Calculated properties

Compound	Space group	System	Theory	Result
monoclinic Cs4CrOsP4	C2/m	-	r²SCAN+rVV10	maximum on-site magnetic moment 1.80 μB; saturation magnetization 0.00 T; magnitude of the spin polarisation P at the Fermi energy 0.0 %; ferromagnetic stabilization energy relative to the lowest competing magnetic order -27 meV per magnetic atom
hexagonal CaAgBi	P63mc	-	r²SCAN+rVV10	calculated bandgap energy 0.1 eV
tetragonal SrMnRuGe2	P4/nmm	-	r2SCAN	formation energy per atom -0.5 eV/atom
LaPrN2	P3m1	-	r2SCAN	formation energy per atom -1.5 eV/atom
monoclinic cobaltic oxide (Co2O3)	Pm	-	r²SCAN+U	maximum on-site magnetic moment 2.69 μB; saturation magnetization 0.00 T; ferromagnetic stabilization energy relative to the lowest competing magnetic order -156 meV per magnetic atom
monoclinic Mo2Al3Si	C2	-	r2SCAN	magnetic moment per atom 0.0 μ_B/atom
CrMoCl6	R3	-	PBE	maximum on-site magnetic moment 2.77 μB; saturation magnetization 0.31 T; ferromagnetic stabilization energy relative to the lowest competing magnetic order 0.0 meV per magnetic atom
trigonal VMoOsB6	P3m1	ISPIN = 1	r2SCAN	shear modulus 242 GPa; elastic modulus (E) 577 GPa
tetragonal NaV2F6	P4/nbm	-	HSE06	Heyd–Scuseria–Ernzerhof (HSE06) energy gap E_g 0.41 eV
trigonal Ca2Mn2AsBr5	P-3m1	-	r²SCAN+U+rVV10	calculated bandgap energy 1.4 eV
orthorhombic cesium metatitanate (Cs2TiO3)	Cmcm	-	HSE06	calculated lowest direct bandgap 5.18 eV; theoretical density 4.24 g/cc; energy relative to competing phases 7 meV per atom
double perovskite Cs2NaLuBr6	-	-	HSE06	calculated bandgap energy 5.5 eV
trigonal Sc3Hf6Co2Ni6	P-31m	-	r2SCAN	maximum on-site magnetic moment 1.30 μB; saturation magnetization 0.00 T; magnitude of the spin polarisation P at the Fermi energy 0.0 %; ferromagnetic stabilization energy relative to the lowest competing magnetic order -30 meV per magnetic atom
Ta3Ni6C2	I4/mmm	-	r2SCAN	atomic volume 12 Å³/atom
monoclinic Mn2Se2S	C2/m	-	r2SCAN	formation energy per atom -0.8 eV/atom
CdPd2F6	P21212	-	r2SCAN	theoretical density 5.78 g/cc; energy relative to competing phases 41 meV per atom; atomization energy per atom 3.35 eV/atom